| crystal | symmetry | case | method | remark | result | expt. |
|---|---|---|---|---|---|---|
| hydrogen interstitial in low-density a-InGaZnO$_4$ with a density of 4.75 g cm⁻³ | - | 168-atom model no. 2 | HSE06 (relaxed in HSE06) + transition-state theory with r2SCAN prefactors | a learned potential made the glass; the activation energy is too high, to judge by measurements | log10 D$_{eff}$ [cm²/s] (T = 100 °C, E$_F$ = CBM, trapping at q = -1) -23.7; log10 D$_{eff}$ [cm²/s] (T = 200 °C, E$_F$ = CBM, trapping at q = -1) -19.0; log10 D$_{eff}$ [cm²/s] (T = 300 °C, E$_F$ = CBM, trapping at q = -1) -15.9; log10 D$_{eff}$ [cm²/s] (T = 400 °C, E$_F$ = CBM, trapping at q = -1) -13.7 | - |
| BN | F-43m | extrinsic stacking fault on (111), repeated every 52 Å | TASK on r2SCAN geometries | not checked against measurements | computed band gap of the perfect crystal 5.441 eV | - |
| the transition state of the gas-phase reaction Si(CH3)3(NHSi(CH3)3) + SiH(NH2)3 → SiH(CH3)3 + Si(CH3)3(NHSi(NH2)3) | - | singlet path; second reactant: a molecular model of a hydride on nitride; surface modeled: silicon nitride | ωB97X-D3(BJ) | - | forming Si–N bond length 1.81 angstrom; BO_Mayer(Si–N) of the forming bond 0.82 | - |
| the gas-phase dissociation MoCl4(NEt2) → MoCl3(NEt2) + Cl | - | - | r2SCAN-D4//ωB97X-D3(BJ) | not checked against measurements | 0 K bond dissociation energy 2.58 eV | - |
| gaseous Al(CF3)Cl2 | - | - | PBE0-D3(BJ) | - | Al-C internuclear separation (center-ligand) 2.014 angstrom; Al-Cl internuclear separation (center-ligand) 2.067 angstrom; IAO partial charge of the central Al atom 1.03 e; net Bader charge on the Al center 2.36 e | - |
| the aqueous conversion of [WO2(C3H3O4)2(H2O)] (distorted octahedral, singlet, ligand bound by 3 carboxyl O, protonated at carboxyl O ×2) to [WO(C3H2O4)(C3H3O4)(OH)] (octahedral, singlet, ligand bound by 4 carboxyl O, protonated at carboxyl O) | - | balanced by liquid water; ligand, in any protonation state: malonate | LC-ωPBE-D3(BJ)/SMD//B3LYP-D4 with no outer waters | not checked against measurements | standard free energy change ΔG° at 25 °C -7.8 kJ/mol | - |
| excess Al atom dissolved in fluorosilicate glass (SiOF) at 7% F | - | q = +3, E$_F$ = E$_g$/2 above the VBM, average of the lowest-energy sites of all cells | HSE06 on r2SCAN geometries | not checked against measurements; the glass is a bond-switching model | insertion energy relative to an isolated Al atom 0.20 eV | - |
| short-circuited ZrN(111)/Al$_{0.67}$Sc$_{0.33}$N(0001)/ZrN(111) capacitor with a wurtzite film and N-terminated electrodes | - | ferroelectric: 8 cation layers, single domain, ordering: zigzag minority-cation chains, electrodes: rock-salt ZrN strained to the ferroelectric, interfaces: abrupt | TASK on r2SCAN+rVV10 geometries | not checked against measurements; an electrode reconstructed | through-thickness electric field in the film (positive along P, negative against it) -5.0 MV/cm | - |
| CoH(PF2)(PF3)2 adsorbed on Al/Co-terminated CoAl(110) | - | - | rev-vdW-DF2 | the program warned about an electronic state; some starts fell apart, so it may be short-lived | maximum Co–P bond distance in the adsorbate 2.20 angstrom; maximum F–P bond distance in the adsorbate 1.65 angstrom; Co-H bond length of the adsorbed species 1.69 angstrom | - |
| α-cristobalite SiO2(101) with 4.9 single silanols per nm² | - | O atom (in C4H11O3Si; bonded to C and Si; accepting an H bond from O) of the adsorbed product of the step O-Si(OEt)3* + H2O → O-Si(OH)(OEt)2* + EtOH (earlier: Si(OEt)4 binds at O-H and loses OEt as EtOH), coverage 0.61 per nm² | PBEsol ΔSCF on r2SCAN+rVV10 geometries | its lab check passed, but had no case like this; the product may have lower forms | O 1s binding energy (referenced to the vacuum level of the adsorbate-free surface, calibrated to one measured line) 538.29 eV; O 1s core-level shift with respect to the substrate line 0.34 eV | - |
| decomposition of surface-bound cyclo[C(CH(CH$_3$)$_2$)CH(O)CHC(CH$_3$)CHCH] to adsorbed cyclo[C(CH(CH$_3$)$_2$)CH(O)CHC(CH$_2$)CHCH] and adsorbed H over Ru(0001) | - | - | RPBE//rev-vdW-DF2 | - | forward barrier E$_a$,fwd, referenced to the adsorbed reactant 0.24 eV | - |
| hexagonal La$_2$O$_3$ | - | Mn$_{\mathrm{La}}$, spin state with total moment 3 μB for defect charge +1 and 4 μB for defect charge 0, metastable form of the defect at charge +1 | DD-r2SCAN + one-dimensional multiphonon theory with HSE06 coupling | one charge is never the lowest (negative U); may be a broken-symmetry spin state; the host also self-traps holes; from an extrapolated curve; such values missed their lab check badly, and real capture can be far faster | direct NMP hole capture cross section, 300 K, charge state 0 8.1e-15 cm² | - |
| rutile SnO$_2$ | P4$_2$/mnm, no. 136 | vacancy-mediated N diffusion on the O sublattice, path: the lowest for long-range travel along one line, charge +1 | DFT (PBEsol) | not checked against measurements | activation energy for migration 1.80 eV | - |
| CH3CH2O adsorbed on Rh(111) precovered with 6.0 Cl per nm² | - | 1.01 nm² cell | rev-vdW-DF2 | - | net QTAIM charge on the adsorbate -0.36 e; change in surface work function after adsorption -0.27 eV; largest harmonic frequency of the adsorbed species 3020 cm-1 | - |
| amorphous Ga-Zn mixed oxide with a molar Ga-to-Zn ratio of 5:1 | - | Ga atom (bonded to 4 O; 3.14 Å from the defect) at interstitial H (charge -1; as H on metal; nearest metals Ga at 1.6 Å, Ga at 2.1 Å, Ga at 3.0 Å, Ga at 3.1 Å and Zn at 3.3 Å) | r2SCAN meta-GGA | such values missed their lab check; a learned potential made the glass; usually not the lowest form at this charge; includes a lasting rearrangement of the glass; the sign means little, as η is near 1 | NQCC C_Q for Ga-71 -19.0 MHz; asymmetry parameter η of the electric field gradient tensor 0.90 | - |
| hydroxylated monoclinic ZrO2(-111), with 4.5 bridging OH per nm² | - | reaction O-Hf(NEtMe)3* + H2O → O-Hf(NEtMe)2(OH)* + HNEtMe (co-reactant's ligand exchange; following O-H* + Hf(NEtMe)4 → O-Hf(NEtMe)3* + HNEtMe; the grafted Hf is bonded to two O of the surface), 1.33 nm² cell | r2SCAN+rVV10 | this method missed its lab check on barriers; a higher saddle may lie on the way; the barrier may be largely the molecule's release from another site | activation energy from the adsorbed state 1.12 eV; ΔE‡ measured from the infinitely separated reactants -0.19 eV; backward barrier from the adsorbed products 0.67 eV | - |
| gaseous Rh(CH2CHCHCH2)(SiH3) | - | - | ωB97X-D3(BJ) | - | electric dipole moment 1.38 D | - |
| gas-phase dissociative ionization e⁻ + InCl2(SMe) → InCl2⁺ + SMe + 2 e⁻ | - | - | B2GP-PLYP-D3(BJ)//ωB97X-D3(BJ) | not checked against measurements | thermochemical threshold at 0 K 10.91 eV | - |
| hydrogen-free a-SiOC containing 9 at.% carbon (Si$_{42}$C$_{10}$O$_{64}$ cell) | - | one Cl2 molecule, bottleneck of one cell, ring = 9 Si + 9 O, d(bottleneck center–nearest atom) = 2.43 Å in the unperturbed host, guest–host d$_{min}$ = 2.63 Å for Cl···O | transition-state theory on r2SCAN+rVV10 | not checked against measurements; the glass is a bond-switching model; for the intact gas, which may also react with the glass; uncertain by an order of magnitude or more; a real film may be far more permeable | common logarithm of that cell's permeation coefficient in mol/(m s Pa) for a dilute gas at 200 °C -23.6; common logarithm of that cell's permeation coefficient in mol/(m s Pa) for a dilute gas at 400 °C -21.4; common logarithm of that cell's permeation coefficient in mol/(m s Pa) for a dilute gas at 900 °C -18.9 | - |
| nitrided SiO2 on Si(001) | - | Si dangling bond (backed by three Si) (charge -1; 1.0 Å into the Si from the interface; nearest its centre are Si at 0.0 Å, Si at 2.4 Å and Si at 2.4 Å) in a stack | PBEsol on HSE06 geometries | atoms' shifts narrowly missed their lab check; one small model of the interface | initial-state Si 2p binding energy shift due to the defect, for a single atom 0.0 Å from the defect centre -1.04 eV; initial-state contribution to the defect-induced Si 2p binding-energy shift ΔE$_B$, averaged over 3 atoms at a distance of 2.4 Å from the defect center -0.51 eV; initial-state N 1s binding energy shift due to the defect, for a single atom 3.5 Å from the defect centre -0.47 eV; initial-state O 1s binding energy shift due to the defect, for a single atom 3.5 Å from the defect centre -0.38 eV; initial-state O 1s binding energy shift due to the defect, for a single atom 3.7 Å from the defect centre -0.35 eV; initial-state contribution to the defect-induced Si 2p binding-energy shift ΔE$_B$, averaged over 3 atoms at a distance of 3.8 Å from the defect center -0.41 eV | - |
| amorphous In-Ga-Zn oxide (In:Ga:Zn = 2:1:1) | - | Zn atom (neighbours O at 1.92, 1.94, 1.96 and 2.12 Å; H at 1.73 Å; nearest metal In at 2.93 Å; 1.73 Å from the defect) at interstitial H (charge 0; as H on metal; nearest metals Zn at 1.7 Å, In at 2.5 Å, Ga at 2.6 Å, In at 2.7 Å and In at 2.7 Å) | r2SCAN meta-GGA | a learned potential made the glass; the isotropic part lacks core polarization; this form is never the stable one in HSE06 | ⁶⁷Zn Fermi contact coupling constant -71.7 MHz; smallest-magnitude principal value of the ⁶⁷Zn hyperfine tensor -57.6 MHz; ⁶⁷Zn hyperfine coupling A$_{yy}$ (intermediate-magnitude principal value) -63.2 MHz; largest-magnitude ⁶⁷Zn A-tensor principal component -94.4 MHz | - |
| Ir | Fm-3m, no. 225 | free-standing (111) nanofilm (thickness 1.11 nm), 5-atomic-layer slab, ordered N adsorption on the top side at a coverage of 7.8 × 10¹⁴ atoms/cm², conduction along [1-21] at 300 K | PBEsol + non-self-consistent spin-orbit coupling on rescaled r2SCAN geometries | not checked against measurements | width-normalised Sharvin conductance G$_{Sh}$/W 19.6 G₀/nm; ballistic conductance per unit area 1.37 ×10¹⁵ S/m²; ballistic conductance per unit area normalised by its bulk value 0.714; CRTA conductivity divided by the bulk value at identical τ 0.468; fraction of the adsorbate-free film's ballistic conductance along the same lattice direction 0.799 | - |
| gaseous W(OMe)3⁺ | - | cation of: trimethoxotungsten | ωB97M-V//ωB97X-D3(BJ) | - | ground-state spin multiplicity (2S + 1) 1 | - |
| V_O near the a-HfO$_2$/a-SiO$_2$ interface | - | 5.4 Å into the amorphous SiO2 from interface 1, total charge +1, reaction: Si-H-Si → Si-Si + H on a nearby anion | r2SCAN + harmonic transition-state theory | one path at one site in one model; only H's modes are counted; no tunnelling; not checked against measurements | hydrogen/deuterium rate ratio of the forward reaction at 125 °C 2.3; hydrogen/deuterium rate ratio of the forward reaction at 400 °C 1.7; reverse H/D kinetic isotope effect at 125 °C 3.1; reverse H/D kinetic isotope effect at 400 °C 2.0 | - |
| gaseous RuCl3⁺ | - | triplet, cation of: ruthenium trichloride | r2SCAN-D4//ωB97X-D3(BJ) | the singlet is spin-contaminated, so the true gap is probably about twice this | singlet energy relative to the triplet (without ZPE) 0.37 eV | - |
| Mo(110), with half a layer of O in threefold hollows (2×1), after adsorbing 7.2 F per nm² | - | reaction F(g) → F(surface), 1.12 nm² cell | r2SCAN+rVV10 | this method missed its lab check; a rebuilt layer, which a real surface needn't reach | average ΔE of reaction over the coverage range from zero to the present coverage -4.90 eV | - |
| fluorinated α-Al$_2$O$_3$(0001) with 10.2×10¹⁴ F/cm² | - | reaction Al(C2H5)3* → Al vacancy + Al(C2H5)3(g) at a top Al atom (originally bonded to 3 F and 3 O), rebuilt surface structure, A$_{cell}$ = 1.37 nm² | rev-vdW-DF2//r2SCAN+rVV10 | not checked against measurements; a state may be metastable; the starting site has a lower form; the surface has many rebuilt forms, and lower ones may exist | etch product desorption energy 2.96 eV | - |
| diamond cubic Si | Fd-3m | Tc on Si's site, in its lowest form at each charge | HSE06 hybrid DFT | - | (+1/0) CTL above the VBM 0.03 eV; pressure coefficient of the (+1/0) charge transition level with respect to the valence band edge -12 meV/GPa; pressure coefficient of the energy separation from the (+1/0) level up to the CBM -6 meV/GPa | Si (Fd-3m): defect level below the conduction band = 0.35 eV (for Tc, donor) |
| amorphous In-Ga mixed oxide with a molar In-to-Ga ratio of 3:1 | - | 54 In atoms, quenched, defect-free, sample ID 3 | r2SCAN meta-GGA | such values missed their lab check, which had only other elements; a learned potential made the glass | mean absolute ¹¹⁵In quadrupolar coupling constant C_Q over all sites 215 MHz; mean absolute ¹¹⁵In quadrupolar coupling constant C_Q over the 20 sites coordinated by 5 O atoms 224 MHz; mean absolute ¹¹⁵In quadrupolar coupling constant C_Q over the 33 sites coordinated by 6 O atoms 212 MHz | - |
| H–I bond cleavage in adsorbed HI, leaving H* and I*, on NiSi(111) with mixed Ni/Si termination | - | - | RPBE//rev-vdW-DF2 | the saddle is mainly another motion than the bond's breaking | forward barrier E$_a$,fwd, referenced to the adsorbed reactant 0.05 eV; transition-state energy relative to the gas-phase reactant 0.10 eV | - |
| distorted, bare (100) slab of cubic TaN | - | surface Ta atom (bonded to 5 N, and to C of the adsorbate; 0.5 Å below the adsorbate-free surface's top heavy atom; one of 2 alike) beside reacted InMe3 (split into CH3In (on Ta) and 2 × CH3 (on Ta)), coverage 0.65 × 10¹⁴ cm⁻² | RPBE ΔSCF on r2SCAN+rVV10 geometries | its lab check passed, but had no case like this; the thin slab distorts; the surface is metastable, as it has a lower form; the slab is probably too thin, so it may be 0.4 eV off; its calibration, in a metal, may not carry over; other products may be lower | Ta 4f7/2 binding energy (referenced to the Fermi level, calibrated to one measured line) 23.67 eV | - |
| a-SiCN:H with 21 at.% H (modeled as Si$_{46}$N$_{32}$C$_{26}$H$_{28}$) | - | one Ar atom, static structure, most stable location in one simulation box, center-to-nearest-atom distance in undisturbed glass: 2.08 Å, shortest contact: Ar···H 2.59 Å | r2SCAN+rVV10 | the glass is a bond-switching model; bonds of the glass change | Bader topological charge of Ar -0.02 e; greatest distance moved by any atom of the glass 1.45 angstrom; glass strain energy 0.04 eV | - |